Zn-substituted cubic BN (F-43m) ([Zn] = 5.3×10²¹ cm⁻³, 6.25% of B sites), periodic array of neutral dopants, at the undoped r2SCAN lattice, no spin-orbit coupling
functional: TASK on r2SCAN geometries
remark: not checked against measurements; its carriers are neither clearly free nor bound; the valence band edge is ill-defined
doping shift ΔE_v of the lowest-energy component of the split VB edge: -0.999 eV
Bloch spectral weight of the lowest level of the split VBM: 29 %
doping shift ΔE_v of the second-lowest-energy component of the split VB edge: 0.524 eV
SW of the 2nd-lowest VBM sublevel: 62 %

nitrogen vacancy near the interface of (0001)-oriented GaN with HfO2, 6.2 Å into the GaN from interface 2, the N face, (000-1), of GaN against HfO2, at a site bonded to 4 Ga
functional: HSE06
remark: one site in one model; this method missed its lab check
E(+1/0) − E_V, with E_V of amorphous HfO2: 3.70 eV
(+1/0) charge transition level below the CBM of amorphous HfO2: 1.85 eV
(0/-1) charge transition level above the VBM of GaN: 3.09 eV
trap level (0/-1) below E_C of GaN: 0.12 eV
E(0/-1) − E_V, with E_V of amorphous HfO2: 3.71 eV
(0/-1) charge transition level below the CBM of amorphous HfO2: 1.84 eV

Ta5N6 (P63/mcm), F trapped at a vacancy of Ta, the lowest of the inequivalent Ta sites, F next to 2 Ta and 4 N
functional: RPBE on rescaled r2SCAN geometries
remark: not checked against measurements; the real crystal is probably full of vacancies, unlike this ideal one; includes the vacancy's move to another kind of site; a site further from the vacancy may bind it more
binding energy of interstitial fluorine to the vacancy excluding ZPE (positive for attraction): 0.25 eV
zero-point-corrected vacancy binding energy E_bind of interstitial F (ZPE from r2SCAN, positive when binding is favorable): 0.24 eV

HfO2 (Pca21), C on O's site next to interstitial H, charge +3, at a 3-fold site of O, C1 symmetry, local vibrational mode: the highest of 5, mainly a stretch of C-H
functional: HSE06 at r2SCAN's lattice
ν_harm: 3057 cm-1